YCuPb (P6$_3$mc, hexagonal), r2SCAN structure | PBEsol | ballistic conductance per area (across the (0001) plane): 0.0813 ×10¹⁵ S/m² | ballistic conductance per area (across the (10-10) plane): 0.131 ×10¹⁵ S/m² | ballistic conductance per area (across the (11-20) plane): 0.135 ×10¹⁵ S/m² | ballistic conductance per area (across the (10-11) plane): 0.124 ×10¹⁵ S/m²
dissociative (e,2e) reaction of gas-phase V(O)H leading to neutral VH and the O⁺ ion | CCSD(T)//ωB97X-D3(BJ) (remark: not checked against measurements; some of this molecule's thresholds have a large triples correction) | thermochemical threshold energy at 0 K: 20.16 eV
surface reaction NH(ads) → H(ads) + N(ads) on Rh(111) | r2SCAN+rVV10//rev-vdW-DF2 (remark: not checked against measurements; the slab's lower magnetic state isn't used) | reaction energy (each species adsorbed separately): -0.01 eV
amorphous HfO2 with 6.7 OH per nm², reaction HexSH → C6H13S* + H* (by S-H scission; HexSH = hexanethiol), 1.19 nm² cell | rev-vdW-DF2//r2SCAN+rVV10 (remark: not checked against measurements; one patch of a glass that a learned potential made; other bonds change too) | reaction energy (from the separated reactants to the adsorbed products): -0.75 eV
IrAl (CsCl prototype), Σ3 (111)[1-10] symmetric tilt grain boundary, Si on Ir site, one solute atom per 0.62 nm² | RPBE (remark: not checked against measurements) | segregation energy from a substitutional site in bulk IrAl (negative if bound) (most stable site): -2.07 eV
bare Ru(0001), band of the symmetric Si-C stretch of CH3 bonded to Ru and Si (mixed with the skeletal bend at Ru bonded to C, 9 Ru and Si; one mode per cell) at the reacting site before the step Cl* + SiMe3* → SiMe3Cl (earlier: SiMe3Cl dissociates at its bond to Cl), 1.0 nm² cell | rev-vdW-DF2 (remark: such values missed their lab check in r2SCAN+rVV10) | harmonic wavenumber: 559 cm-1
an isolated pair of neutral Zr and Nb atoms, lowest electronic state found, relative to the separate atoms | scalar-relativistic r2SCAN (remark: not checked against measurements; r2SCAN's free Zr atom has a configuration that isn't the lowest in CCSD(T)) | interaction energy (1 Å apart): 190.5 eV | interaction energy (1.1 Å apart): 117.3 eV | interaction energy (1.2 Å apart): 72.02 eV | interaction energy (1.3 Å apart): 43.18 eV | interaction energy (1.4 Å apart): 24.91 eV | interaction energy (1.5 Å apart): 13.34 eV
the gas-phase dissociative ionization e⁻ + SiFI2 → SiFI + I⁺ + 2 e⁻ | CCSD(T)//ωB97X-D3(BJ) (remark: not checked against measurements) | thermochemical threshold energy at 0 K: 11.57 eV